Within r2SCAN+rVV10, the reaction HfCp(OMe)3 → C8H13HfO3* + H* (by C-H scission; HfCp(OMe)3 = (cyclopentadienyl)trimethoxohafnium) at a full inhibitor layer of bis(dimethylamino)dimethylsilane (bound by SiMe2(NMe2)2 → SiC6H17N2* + ½ H2; 1.9 per nm²) on bare Ru(0001) (1.57 nm² cell) (remark: an unconfirmed saddle) is found to have a reacting C–H bond distance at the saddle point of 1.53 Å, a reacting H–Ru bond distance at the saddle point of 2.13 Å and a reacting C–Ru bond distance at the saddle point of 2.35 Å.